Calculated properties

CO adsorbed on Ru(0001) was studied in detailed balance with unit sticking on r2SCAN+rVV10//rev-vdW-DF2 (remark: the same calculation in rev-vdW-DF2 missed its lab check on binding energies), where its log10(k_d/s⁻¹) for desorption at 200 °C equals -7.3, its log10(k_d/s⁻¹) for desorption at 300 °C equals -3.4 and its log10(k_d/s⁻¹) for desorption at 400 °C equals -0.6.
Within rev-vdW-DF2//r2SCAN+rVV10, the removal of one surface atom as GeBr2(g) on germanium (100) surface, initially bare with p(2×2) buckled dimers, after adsorption of 3.1 × 10¹⁴ HBr molecules/cm² (1.28 nm² slab cell) (remark: not checked against measurements; an upper bound) is found to have a lowest-energy removal cost among the sites examined, any ligands taken off the surface of 3.26 eV.
gaseous IrCp(CO)(PH3) (name: carbonyl(cyclopentadienyl)(phosphine)iridium) was studied in ωB97M-V//ωB97X-D3(BJ), where its ΔE_relax (cation, neutral geometry → cation geometry) equals -0.32 eV.
Within RPBE//r2SCAN+rVV10, the reaction HF(g) → HF(surface, split or whole) on hydroxyl-terminated m-HfO2 (-111), 2.3 terminal plus 2.3 bridging OH per nm², at a HF coverage of 1.5 per nm² (1.31 nm² slab cell) (remark: not checked against measurements) is found to have a mean ΔE_rxn from zero up to this coverage of -1.30 eV and a mean differential reaction energy over the coverage step from 0.8 per nm² to this coverage of -1.09 eV.
Within r2SCAN+rVV10//rev-vdW-DF2, Rh(acac)(cod) adsorbed on Rh(111) precovered with 2.5 CH3 per nm² (1.57 nm² cell, acac: acetylacetonate, cod: 1,5-cyclooctadiene) (remark: the same calculation in rev-vdW-DF2 missed its lab check on clean surfaces; the layer rearranges into a higher form than its reference, and a lower one may exist; the search may have missed a lower arrangement of the layer; the slab's lower magnetic state isn't used) is found to have an E_ads (negative if bound) of -2.95 eV and a coverage-induced change in adsorption energy from the clean surface (positive if weaker) of 0.42 eV.
A Ga atom (bonded to 4 O; 3.66 Å from the defect) at an O vacancy (charge +2; the missing O was bonded to 2 In and 1 Ga; nearest metals In at 2.2 Å, Ga at 2.3 Å, In at 2.4 Å, In at 3.3 Å and Ga at 3.6 Å) in low-density a-InGaZnO4 model with ρ = 5.53 g·cm⁻³ was studied in HSE06 on r2SCAN geometries (remark: such values missed their lab check; a learned potential made the glass), where its quadrupole interaction constant C_Q of the ⁷¹Ga nucleus equals 5.4 MHz.
NiHf2P (P2_1/m) (DFT-r2SCAN optimised structure, b_0 < a_0 < c_0) was studied in r2SCAN with spin–orbit coupling, where its resistivity × mean free path (constant MFP, based on direction-averaged conductivity) equals 19.3 ×10⁻¹⁶ Ω m².
Within rev-vdW-DF2, the reaction SiH* → H* + Si* on Mo(110) precovered with 10.7 F per nm² (1.12 nm² cell) (remark: the layer has a lower arrangement that the search missed; the layer rearranges into a higher form than its reference, and a lower one may exist; the saddle is mainly another motion than the bond's breaking) is found to have a d(Si–H) at the transition state for the bond being cleaved of 1.76 angstrom, a magnitude of the imaginary vibrational wavenumber at the saddle point, slab kept rigid of 182 cm^-1, a net QTAIM charge on the adsorbate in the transition state of -0.32 e and a change in forward activation energy on including zero-point energy of -0.06 eV.
Within DFT (LDA), a coherent rutile TiO2/HfO2 multilayer with periodic (100) stacking (period of 3 + 1 cation planes, relaxed to zero stress, P2, referred to the parent rutile axes) (remark: not checked against measurements; the cell is polar, so this may be a frozen ferroelectric's response; undoped rutile TiO2 comes out much too soft) is found to have an ionic dipole moment per unit volume from formal charges of 13.2 μC/cm².
rutile TiO2 with 2 Sc for Ti and 1 O vacancy in 8 formula units (lowest arrangement found, (110) film at +2% biaxial strain, space group Cm, the ideal rutile cell's axes a ≤ b, single domain at 0 K and fixed strain) was studied in DFT-PBEsol (remark: the same calculation in r2SCAN+rVV10 missed its lab check; functionals disagree on whether it's polar; for one orientation of the dopants; the cell is polar, so this may be a frozen ferroelectric's response; undoped rutile TiO2 comes out much too soft), where its lowest principal static k-value equals 23.8, its intermediate principal value of the static permittivity tensor equals 60.5 and its static dielectric constant κ along the highest-permittivity principal axis equals 230.
Within PBEsol ΔSCF on r2SCAN+rVV10 geometries, a surface Mg atom (bonded to 5 O, and to O of the adsorbate; 0.1 Å above the adsorbate-free surface's top heavy atom; one of 2 alike) beside adsorbed atomic O on clean MgO(100) (adsorbed at an areal density of 0.71/nm²) is found to have a Mg 2p3/2 core-level shift with respect to the substrate line of 0.81 eV.
A (112)-oriented surface of molybdenum disilicide (MoSi2) (I4/mmm) (outer planes as cut: Mo/Si/Si/Mo at depths of 0.0/0.6/1.3/2.0 Å, axes: 3.2 × 3.2 × 7.9 Å) was studied in r2SCAN+rVV10//rev-vdW-DF2 (remark: not checked against measurements), where its surface energy σ (at mid-range chemical potentials) equals 3.5 J m⁻².